Computed values

a-La2Si2O7, reaction La-O + NH3 → La-NH2 + H-O of one molecule with one La-O bond, one bond selected for low ETS, r = 2.36 Å, CN(attacked La) = 7 O, CN(leaving O) = 3 La, θ(La–O–La) = 109° and 110° relative to the bond | PBE0-D3(BJ) on r2SCAN+rVV10 geometries (remark: a learned potential made the glass) | calculated gap of the cell at Γ (before the molecule comes) 6.59 eV | calculated gap of the cell at Γ (with the molecule beside it, before it reacts) 6.61 eV
HfO2 (space group P42/nmc), Ca on Hf's site | DFT-r2SCAN | displacement of the Ca atom from the lattice site (charge 0) 0.12 Å
OH-terminated α-Al2O3(0001) with 15.3 bridging OH nm⁻², band of the bend of OH bonded to two Al (mixed with the rock of CH3 bonded to Si; the 3rd highest in wavenumber of 3 such; 5 modes per cell) at the reacting site before the step O-SiMe3* + Al2Me6 → O-Al2Me5* + SiMe4 (earlier: SiMe3(NMe2) binds at O-H and loses NMe2 as HNMe2), supercell cross-section 1.4 nm² | rev-vdW-DF2 (remark: such values missed their lab check in r2SCAN+rVV10) | harmonic wavenumber (intensity-weighted mean) 808 cm-1
t-ZrO2:Ga (P42/nmc) with 12.5% Ga on the cation sublattice and 3.12% charge-compensating V_O on the O sublattice, in-plane lattice fixed to the polar phase's (111) plane at 0% biaxial strain, most stable orientation of this phase, one Zr28Ga4O62 special quasirandom structure | DFT-r2SCAN (remark: the same calculation in r2SCAN+rVV10 missed its lab check; the tetragonal cell is distorted, and is tetragonal only on average) | mean static permittivity (at fixed strain) 31.4 | static permittivity normal to the film (at fixed strain, with its fourfold axis at about 55° to the film's normal) 26.7 | lowest principal static permittivity (at fixed strain) 24.1 | middle principal static permittivity (at fixed strain) 34.2 | highest principal static permittivity (at fixed strain) 35.9
SiHCl3 on the Si-terminated TiSi2(111) slab (Strukturbericht C54, initial Br adatom density 8.8 per nm²), cell cross-section 1.36 nm^2 | RPBE//rev-vdW-DF2 (remark: the same calculation in rev-vdW-DF2 missed its lab check on clean surfaces; the surface itself rearranges; the layer has a lower arrangement that the search missed; the search may have missed a lower arrangement of the layer; may include a further rebuilding of the surface; the layer is metastable) | adsorption energy (negative if bound) 0.19 eV
α-cristobalite SiO2(101) surface with 4.9 single silanol groups per nm², band of the Si-O stretch of OH bonded to Si and Zn (one mode per cell) at the reacting site before the step Zn-O-H* + Hf(NMe2)4 → Zn-O-Hf(NMe2)3* + HNMe2 (earlier: ZnMe2 binds at O-H and loses Me as CH4, then H2O replaces the grafted group's Me with OH, releasing CH4), supercell cross-section 1.6 nm² | DFT-PBEsol (remark: such values missed their lab check in r2SCAN+rVV10) | harmonic wavenumber 841 cm-1
amorphous In-Ga mixed oxide with a molar In-to-Ga ratio of 2:1, O atom (bonded to 3 In and 1 Ga; 3.95 Å from the defect) at interstitial H (charge -1; as a hydroxyl; nearest metals Ga at 2.4 Å, In at 2.5 Å, In at 2.7 Å, In at 2.9 Å and In at 3.0 Å) | DFT-r2SCAN (remark: such values missed their lab check; a learned potential made the glass; the structure isn't a minimum in HSE06; it may ionize in a larger cell; metals trap two of the electrons, and in HSE06 such forms are almost never as stable as charge +1) | quadrupole coupling C_Q of ¹⁷O -2.21 MHz | field-gradient asymmetry η 0.28
Ru(cymene)(chd)* → Ru(cyclo[C(C(CH3)2)CHCHC(CH3)CHCH])(chd)* + H* on Ru(0001) with 5.7 CO/nm² preadsorbed, 1.59 nm² cell, chd: 1,3-cyclohexadiene, cymene: p-cymene | harmonic transition-state theory on optB88-vdW//rev-vdW-DF2 (remark: the same calculation in rev-vdW-DF2 missed its lab check on clean surfaces' barriers; any barrier to entering the layer is left out; may be too fast, as any rise to the separated fragments isn't counted) | log10 of the reaction probability per collision from the gas (300 °C, if the layer doesn't block it) 0.0
Ti at the Σ13 (510)[001] symmetric tilt grain boundary in fcc Al, substituting on the most open Al site, one solute atom per 1.22 nm² | DFT-r2SCAN (remark: this method missed its lab check; may depend on the cell's size) | segregation energy from a substitutional site in bulk Al (negative if bound) 0.53 eV
gas-phase ion-pair formation e⁻ + SbMe2Ph → SbMe2⁺ + Ph⁻ + e⁻ | ωB97M-V//ωB97X-D3(BJ) (remark: not checked against measurements) | thermochemical threshold energy at 0 K 9.32 eV
the reaction 2 Al(CH3CH(CH2)CH3)3(g) + 1/2 [Cu(iPr-amd)]2(g) → CuAl(s) + Al(CH3CH(CH2)CH3)2(iPr-amd)(g) + 4 CH3C(CH2)CH3(g) + 2 H2(g), iPr-amd: N,N'-diisopropylacetamidinate | ωB97M-V with measured sublimation enthalpies and rev-vdW-DF2's formation energy of the solid (remark: this method missed its lab check) | reaction enthalpy at 298 K 0.20 eV
c-boron nitride, Mg substituting for B neighboring a vacancy on the N sublattice (MgB–VN), charge -1, spin 1/2, about Cs symmetry, nucleus: N with 4 B at 1.54 to 1.59 Å, 4.12 Å from the atom with the most spin, mean of 2 alike | DD-PBE0 on HSE06 geometries | isotropic ¹⁴N hyperfine coupling a 8.01 MHz | axial ¹⁴N hyperfine coupling b (A∥ = a + 2b) 1.04 MHz | quadrupole coupling eQVzz/h of ¹⁴N -0.20 MHz | net spin on the atom (in its Voronoi cell) 0.019 electrons
orthorhombic (Pca2_1) Hf0.5Zr0.5O2(001) ferroelectric capacitor with W(110) electrodes at zero bias, 8 cation planes thick, ordered alloy, bcc W strained to fit the film, abrupt single-domain model, polarization counted from cubic fluorite, with Ta in place of all the outermost cations and 1/2 O added for each outermost cation at its top interface, at the bottom electrode | LDA on r2SCAN+rVV10 geometries (remark: the same calculation in r2SCAN+rVV10 missed its lab check; includes any change in the interface's bonding) | change in the electron barrier on polarization switching (pointing away from the electrode minus toward it) -0.47 eV
bilayer of α-In2Se3-type In2Te3 (fourfold side down) sliding from AbBcA BcCaB to AbBcA CaAbC stacking, bottom-up stacking notation, uppercase anions | optB86b-vdW (remark: not checked against measurements; a layer's own planes slip at some shifts, so it may keep its form only by symmetry) | lattice constant (fixed at the lone layer's) 4.336 Å
beta-trisilicon tetranitride, Rh substituting for Si (RhSi), charge 0, spin 1/2, about Cs symmetry, nucleus: Rh with 4 N at 1.84 to 2.00 Å, part of the defect and with the most spin | PBEsol on HSE06 geometries | net spin on the atom (in its Voronoi cell) 0.511 electrons
diamond-cubic germanium (space group Fd-3m, No. 227), Ce at a substitutional site, chemical potentials referenced to the elemental phases | r2SCAN with HSE06 band edges (remark: an unsure finite-size correction; not converged with the cell's size; not checked against measurements) | formation energy with Fermi level in mid gap 1.41 eV | most stable charge with Fermi level in mid gap -1 e
amorphous Ga-Zn mixed oxide with a molar Ga-to-Zn ratio of 1:1, Ga atom (bonded to 4 O; 3.50 Å from the defect) at an O vacancy holding one H (charge -1; as H on metal; the missing O was bonded to 2 Ga and 1 Zn; nearest metals Ga at 1.7 Å, Ga at 2.0 Å, Zn at 2.2 Å, Ga at 3.6 Å and Ga at 3.6 Å) | HSE06 on r2SCAN geometries (remark: such values missed their lab check; a learned potential made the glass; metals trap two of the electrons) | quadrupole coupling C_Q of ⁷¹Ga -16.3 MHz
uncovered (110) face of tantalum, Si atom (in SiH; bonded to H, and to 4 Ta of the surface) of reacted SiH2Cl2 (split into SiH (on Ta), H (on Ta) and 2 × Cl (on Ta)), surface coverage 0.81 nm⁻² | r2SCAN ΔSCF on r2SCAN+rVV10 geometries (remark: not checked against measurements; other products may be lower) | core-level Si 2p3/2 binding-energy shift (relative to Si bonded to 2 H and 2 Cl in gaseous SiH2Cl2, after adding the adsorbate-free surface's work function) -5.84 eV | initial-state part of the Si 2p3/2 shift (relative to Si bonded to 2 H and 2 Cl in gaseous SiH2Cl2, after adding the adsorbate-free surface's work function) -2.05 eV | final-state (screening) part of the Si 2p3/2 shift (relative to Si bonded to 2 H and 2 Cl in gaseous SiH2Cl2, after adding the adsorbate-free surface's work function) -3.79 eV
trigonal niobium subnitride (Nb2N) (space group P-31m, No. 162), Zr substituting for Nb (ZrNb) | optB86b-vdW on r2SCAN geometries (remark: not checked against measurements) | solution energy (against bulk Zr and bulk Nb) -0.55 eV
amorphous Ga-Zn mixed oxide with a molar Ga-to-Zn ratio of 1:2, O atom (neighbours Ga at 1.83 Å (which has 4 O), Zn at 1.95 Å (4 O), Zn at 1.96 Å (4 O), Zn at 2.38 Å (4 O); 2.55 Å from the defect) at interstitial H (charge -1; as H on metal; nearest metals Zn at 1.7 Å, Zn at 1.8 Å, Zn at 1.9 Å, Zn at 2.6 Å and Zn at 3.3 Å) | DFT-r2SCAN (remark: such values missed their lab check; a learned potential made the glass; usually not the lowest form at this charge) | quadrupole coupling C_Q of ¹⁷O -3.80 MHz | field-gradient asymmetry η 0.53
β-gallium sesquioxide, Ca substituting for Ga neighboring Ge substituting for Ga (CaGa–GeGa), charge +1, spin 1/2, on the Ga site with 4 O at a mean 1.84 Å and the Ga site with 6 O at a mean 2.00 Å, about C1 symmetry, nucleus: Ge with 4 O at 1.73 to 1.77 Å, part of the defect, 4.85 Å from the atom with the most spin | DD-PBE0 on HSE06 geometries (remark: the isotropic part lacks core polarization) | isotropic ⁷³Ge hyperfine coupling a 0.10 MHz | axial ⁷³Ge hyperfine coupling b (A∥ = a + 2b) -0.03 MHz
BH2I adsorbed on Mo(111) | optB88-vdW//rev-vdW-DF2 (remark: the same calculation in rev-vdW-DF2 missed its lab check; some starts fell apart, so it may be short-lived) | adsorption energy (negative if bound) -0.67 eV | formation energy (against BH3(g), HI(g) and H2(g)) -1.37 eV
uncovered (111) face of iridium, surface Ir atom (bonded to 9 Ir, and to C and 2 Co of the adsorbate; level with the adsorbate-free surface's top heavy atom) beside reacted dicobalt hexacarbonyl tert-butylacetylene (split into C10H9Co2O4 (on Ir), 2 × CO (on Ir) and H (on Ir)), surface coverage 0.63 nm⁻² | r2SCAN+rVV10 (remark: other products may be lower) | shortest bond length Ir-Ir 2.66 Å | longest bond length Ir-Ir 2.80 Å | bond length Ir-C (to the adsorbate) 2.09 Å | shortest bond length Ir-Co (to the adsorbate) 2.52 Å | longest bond length Ir-Co (to the adsorbate) 2.53 Å
an S vacancy near the interface of amorphous SiO2 on monolayer MoS2, 1.5 Å into the monolayer MoS2 from interface 1, at a site bonded to 3 Mo | TASK (remark: one site in one model; shallow levels aren't counted; a broken-symmetry spin state) | stable charge with the Fermi level at the VBM of monolayer MoS2 0.00 e | stable charge with the Fermi level at the CBM of monolayer MoS2 -1 e
Si:Ti (Fd-3m, [Ti] = 7.7×10²⁰ cm⁻³, 1.56% of Si sites), regularly spaced neutral dopants, constrained to the pristine r2SCAN cell, no SO coupling | DFT-r2SCAN (remark: not checked against measurements) | mean energy of the Ti d level in the conduction band (above the valence band edge) 1.38 eV | bottom of the Ti d level in the conduction band (above the valence band edge) 0.77 eV | top of the Ti d level in the conduction band (above the valence band edge) 2.09 eV | filling of the Ti d level in the conduction band 0.0 % | share on Ti of the Ti d level in the conduction band 52 %
amorphous In-Zn oxide (In:Zn = 1:5), O atom (bonded to 4 Zn; 3.55 Å from the defect) at an O vacancy with one H 2.7 Å away (charge -1; as H on metal; the missing O was bonded to 4 Zn; the metals nearest to the vacant site are Zn at 1.6 Å, Zn at 1.7 Å, Zn at 1.7 Å, Zn at 2.8 Å and Zn at 3.1 Å) | LAK on r2SCAN geometries (remark: such values missed their lab check; a learned potential made the glass; metals trap two of the electrons, and in HSE06 such forms are almost never as stable as charge +1) | quadrupole coupling C_Q of ¹⁷O 1.28 MHz
gaseous ZrCpF, name: (cyclopentadienyl)fluorozirconium | G0W0@ωB97X-D3(BJ)//ωB97X-D3(BJ) (remark: not checked against measurements) | binding energy of occupied level 1 (counted from the highest, with levels of like energy grouped) 6.2 eV | binding energy of occupied level 2 (counted from the highest, with levels of like energy grouped) 6.7 eV | binding energy of occupied level 3 (counted from the highest, with levels of like energy grouped) 9.5 eV | binding energy of occupied level 4 (counted from the highest, with levels of like energy grouped) 13.3 eV | binding energy of occupied level 5 (counted from the highest, with levels of like energy grouped) 13.4 eV | binding energy of occupied level 6 (counted from the highest, with levels of like energy grouped) 13.5 eV
free-standing (-111) slab of monoclinic (P21/c) HfO2 with 6 cation layers, 2 H2O adsorbed on each face and 2 Al for Hf with 1 V_O, all per 44 Å² cell, dopants in the subsurface (second) cation layer | one-shot HSE06 on r2SCAN+rVV10 orbitals and geometries (remark: the same calculation in r2SCAN+rVV10 missed its lab check) | segregation energy from the film's middle (negative if favorable) -0.323 eV per Al
rhombohedral lead zirconate titanate 50/50 (Pb2ZrTiO6) (space group R3m, No. 160), Au interstitial (Au_i) | DFT-HSE06 (remark: a lower state may be missing; spin-orbit coupling matters here, and is left out; less sure for a partly filled d or f shell; an unsure finite-size correction; the host's gap is unsure; this method missed its lab check) | transition level above valence band (+5/+3) 0.48 eV | transition level below conduction band (+5/+3) 3.44 eV
amorphous InGaZnO_x (In/Ga/Zn molar ratio 3/1/1), O atom (of a hydroxyl; neighbours Ga at 1.92 Å (which has 6 O), Zn at 2.03 Å (5 O), In at 2.59 Å (6 O); H at 0.984 Å; 0.98 Å from the defect) at interstitial H (charge +1; as a hydroxyl; nearest metals Ga at 2.4 Å, Zn at 2.4 Å, Zn at 2.7 Å, In at 3.0 Å and In at 3.2 Å) | LAK on r2SCAN geometries (remark: such values missed their lab check; a learned potential made the glass; the sign means little, as η is near 1) | quadrupole coupling C_Q of ¹⁷O -6.21 MHz | field-gradient asymmetry η 0.98
cubic platinum dialuminide (PtAl2) (space group Fm-3m, No. 225), diffusion of interstitial P, resting configuration: P substitutes for Pt and expels it, in P2 gas at 1 bar, ideal dilute solution without compound formation | r2SCAN+rVV10 + harmonic transition-state theory on rescaled r2SCAN geometries and vibrations (remark: not checked against measurements; the lowest interstitial has a host atom off its site, which may take a high barrier to reach; in the undisturbed crystal it would dissolve less, bind to vacancies much more strongly and perhaps move faster; reaching this path from the most stable site may cost more; beyond the dilute limit, so only a formal value) | log10 of the permeability in atoms/(m s) (100 °C) 2.2 | log10 of the permeability in atoms/(m s) (400 °C) 9.4 | log10 of the permeability in atoms/(m s) (800 °C) 12.8
HCOO on the hfac-covered Rh(211) surface (1.7 hfac nm⁻²), 1.78 nm² cell, hfac: hexafluoroacetylacetonate | optB88-vdW//rev-vdW-DF2 (remark: the same calculation in rev-vdW-DF2 missed its lab check on clean surfaces; the layer has a lower arrangement that the search missed; the search may have missed a lower arrangement of the layer) | formation energy (against H2O(g), CH4(g) and H2(g)) 0.51 eV